Compound & Space group & Method & Magnetic moment [μB/atom] \\
\hline
BaPdTe2 & No. 63 & DFT (r2SCAN) & 0.00 \\
Th3ON2Te2 & No. 115 & r2SCAN+rVV10 & 0.00 \\
La3As2Cl2 & No. 166 & r2SCAN+D4 & 0.00 \\
Cs2GeTeSe2 & No. 12 & hybrid DFT (HSE06) & 0.00 \\
Mg6Hf9N16 & No. 3 & hybrid DFT (HSE06) & 0.00 \\
oxyapatite Sr10O(PO4)6 & - & DFT (r2SCAN) & 0.00 \\
V2O5 & No. 85 & hybrid DFT (HSE06) & 0.00 \\
TlMg3In5Te12 & No. 5 & r2SCAN+rVV10 & 0.00 \\
Ti3V2N6 & No. 11 & DFT (r2SCAN) & 0.00 \\
Ta12Nb12In7C12 & No. 160 & DFT (r2SCAN) & 0.00 \\
ZrCu2As2 & No. 164 & DFT (r2SCAN) & 0.00 \\
tetragonal LaVO4 & - & PBE0 & 0.00 \\